| formula | space group | case | method | remark | result |
|---|---|---|---|---|---|
| gas-phase reaction Rh(Me-amd)(cod) + H2 → RhH(cod) + HMe-amd | - | Me-amd: N,N'-dimethylacetamidinato, cod: 1,5-cyclooctadiene | PBE0-D3(BJ) | not checked against measurements; the saddle lies below the separated products; oxidative addition wasn't searched | ΔH^‡ at 298 K for one step, referenced to isolated reactants 59.0 kJ mol⁻¹; activation entropy ΔS‡ at 298 K and 1 bar, elementary step, referenced to the isolated reactants -129 J/(mol K) |
| tetragonal strontium titanium oxide | #140 | H interstitial, charge +1, atom: Sr with 1 H at 2.43 Å and 12 O at 2.57 to 3.03 Å, 2.4 Å from the defect | PBEsol ΔSCF on r²SCAN geometries | such values missed their lab check, which had only other elements | Sr 3d core-level shift (CLS) referenced to the ideal bulk crystal -0.07 eV |
| reaction Ir(EtCp)(CO)* → Ir(EtCp)* + CO* on Ir(111) | - | - | RPBE//rev-vdW-DF2 | - | reaction barrier measured from the adsorbed reactant 0.05 eV |
| cluster of 6 Pt atoms on W(110) | - | most stable structure located, not reacted with the substrate | DFT (PBEsol) | the same calculation in r2SCAN+rVV10 missed its lab check | −E_form per atom of the adsorbed cluster, relative to isolated adatoms (positive = stable) 0.22 eV; ΔE for detaching one adatom to infinite separation on the surface 0.29 eV; E/atom above the bulk metal -0.89 eV; energy cost of dividing into two surface-bound clusters with 4 and 2 atoms 0.52 eV; energy cost of dividing into two surface-bound clusters with 3 and 3 atoms 0.54 eV |